Simulation summary

[r2SCAN+rVV10//rev-vdW-DF2] SiH₂Cl₂* → SiH₂Cl* + Cl* on the Si-terminated CoSi₂(111) surface with 0.7 iPr-DAD/nm² preadsorbed, 1.49 nm² cell, iPr-dad: 1,4-diisopropyl-1,4-diazabutadiene (remark: the same calculation in rev-vdW-DF2 missed its lab check on clean surfaces' barriers; the clean surface was searched harder than the layer; the clean surface's cell may differ in width; it binds differently on the clean surface): transition-state energy relative to that on the clean surface, both referenced to the gas phase = -0.27 eV
[rev-vdW-DF2] surface reaction of adsorbed Si₂H₆ with adsorbed F, giving adsorbed SiH₃SiH₂ and HF, on Si-terminated tetragonal WSi₂(112) carrying 14.5 pre-adsorbed F per nm², 1.24 nm² cell (remark: this method missed its lab check on clean surfaces' barriers; the layer has a lower arrangement that the search missed; the surface itself rearranges; the layer rearranges into a higher form than its reference, and a lower one may exist; may include a further rebuilding of the surface): transition-state energy relative to that on the clean surface, both referenced to the gas phase = 1.98 eV
[r2SCAN+rVV10//rev-vdW-DF2] reaction Al(CH3)2Cl* → Al(CH3)Cl* + CH3* on Al-terminated γ-TiAl(110) precovered with 6.6 I per nm², 1.37 nm² cell (remark: the same calculation in rev-vdW-DF2 missed its lab check on clean surfaces' barriers; the saddle has no imaginary mode on a rigid slab; the surface itself rearranges; the layer rearranges into a higher form than its reference, and a lower one may exist; may include a further rebuilding of the surface; the slab's lower magnetic state isn't used; it binds differently on the clean surface): transition-state energy relative to that on the clean surface, both referenced to the gas phase = 2.20 eV
[rev-vdW-DF2] reaction Ni(CH2CHCH2)(Cp)* → Ni(Cp)* + CH2CHCH2* on Al/Ni-terminated NiAl(110) precovered with 10.7 H per nm², 0.94 nm² cell (remark: this method missed its lab check on clean surfaces' barriers; DFT didn't follow the whole path; the clean surface's value is doubtful): transition-state energy relative to that on the clean surface, both referenced to the gas phase = -0.30 eV
[rev-vdW-DF2] the reaction RuOF4* → RuOF3* + F* on Ru(0001) precovered with 11.8 F per nm², 1.02 nm² cell (remark: this method missed its lab check on clean surfaces' barriers; it binds differently on the clean surface): transition-state energy relative to that on the clean surface, both referenced to the gas phase = 5.13 eV
[rev-vdW-DF2] the reaction HCOOH* → COOH* + H* on Ir(111) precovered with 1.9 hfac per nm², 1.61 nm² cell, hfac: hexafluoroacetylacetonate (remark: this method missed its lab check on clean surfaces' barriers; the clean surface's cell may differ in width): transition-state energy relative to that on the clean surface, both referenced to the gas phase = 0.03 eV
[optB88-vdW//rev-vdW-DF2] the reaction HCOOH* → CHOH* + O* on Rh(211) precovered with 1.7 (EtCp) per nm², 1.78 nm² cell (remark: the same calculation in rev-vdW-DF2 missed its lab check on clean surfaces' barriers; the clean surface's cell may differ in width): transition-state energy relative to that on the clean surface, both referenced to the gas phase = -0.09 eV
[optB88-vdW//rev-vdW-DF2] reaction NiCl* → Ni* + Cl* on Si-terminated NiSi₂(111) precovered with 15.6 Ni per nm², 1.15 nm² cell (remark: the same calculation in rev-vdW-DF2 missed its lab check on clean surfaces' barriers; the saddle has no imaginary mode on a rigid slab; the clean surface was searched harder than the layer): transition-state energy relative to that on the clean surface, both referenced to the gas phase = 0.13 eV
[rev-vdW-DF2] reaction Ni(CH2CHCH2)(Cp)* → Ni(Cp)* + CH2CHCH2* on Ni/Si-terminated NiSi(111) precovered with 3.5 CH3 per nm², 1.16 nm² cell (remark: this method missed its lab check on clean surfaces' barriers; the layer rearranges into a higher form than its reference, and a lower one may exist; DFT didn't follow the whole path; it binds differently on the clean surface): transition-state energy relative to that on the clean surface, both referenced to the gas phase = 0.74 eV
[optB88-vdW//rev-vdW-DF2] Cu(hfac)(cod)(ads) → Cu(cyclo[CCH₂CH₂CHCHCH₂CH₂CH])(hfac)(ads) + H(ads) on Al-terminated θ-CuAl₂(001) bearing 1.6 CH₃CH(CH₂)CH₃ per square nanometre, 1.83 nm² cell, cod: 1,5-cyclooctadiene, hfac: hexafluoroacetylacetonate (remark: the same calculation in rev-vdW-DF2 missed its lab check on clean surfaces' barriers; the layer has a lower arrangement that the search missed; the barrier may be too high, as the path starts above the reactants' lowest state; the barrier may be too low, as DFT didn't follow the whole path; the clean surface was searched harder than the layer; the clean surface's value is doubtful; it binds differently on the clean surface): transition-state energy relative to that on the clean surface, both referenced to the gas phase = -0.88 eV
[r2SCAN+rVV10//rev-vdW-DF2] reaction IrF* → Ir* + F* on Si-terminated IrSi(011) (axes b < a < c) precovered with 5.1 F per nm², 1.57 nm² cell (remark: the same calculation in rev-vdW-DF2 missed its lab check on clean surfaces' barriers; the surface itself rearranges; the clean surface's value is doubtful): transition-state energy relative to that on the clean surface, both referenced to the gas phase = 0.48 eV
[rev-vdW-DF2] reaction H2* + F* → HF* + H* on Ru/Si-terminated CsCl-type RuSi(110) precovered with 15.4 F per nm², 0.97 nm² cell (remark: this method missed its lab check on clean surfaces' barriers; the layer has a lower arrangement that the search missed; the surface itself rearranges; the layer rearranges into a lower form than its reference; the search may have missed a lower arrangement of the layer; may include a further rebuilding of the surface; the layer is metastable): transition-state energy relative to that on the clean surface, both referenced to the gas phase = 0.90 eV